When dissolved Cd in NTa (No. 187) (element-rich limits at μi = μi(pure element) or where a vacancy formation energy reaches zero, other compounds neglected) is calculated with RPBE on r2SCAN geometries (remark: not checked against measurements; a structure wasn't relaxed in its final electronic state; a lower, disordered structure isn't counted; this route is in doubt), the equilibrium activation energy for diffusion by the interstitial mechanism, relative to its most stable site (Ta-rich limit) is 11.83 eV and the equilibrium activation energy for diffusion by the interstitial mechanism, relative to its most stable site (N-rich limit) is 13.72 eV.